According to r²SCAN ΔSCF on r²SCAN+rVV10 geometries, a surface Ti atom (bonded to 7 Si, and to N of the adsorbate; level with the adsorbate-free surface's top heavy atom) beside intact adsorbed N2O on bare C54-TiSi2(001) (coverage 0.64 per nm²) (remark: its lab check passed, but had no case like this; the thin slab distorts; the surface is metastable, as it has a lower form; its calibration, in a metal, may not carry over; at best metastable, as a reacted form is lower) has an E_B(Ti 2p3/2) (E_F = 0, calibrated to one experimental line) of 453.89 eV.

At the RPBE ΔSCF on r²SCAN+rVV10 geometries level, a surface Ti atom (bonded to 5 N, and to C of the adsorbate; 0.1 Å below the adsorbate-free surface's top heavy atom; one of 2 alike) beside intact adsorbed CoCp(CO)2 on bare TiN(100) (coverage 0.86 per nm²) (remark: its lab check passed, but had no case like this; partly dissociated, with a bond stretched by over 18%; its calibration, in a metal, may not carry over) shows an E_B(Ti 2p3/2) (E_F = 0, calibrated to one experimental line) of 454.84 eV.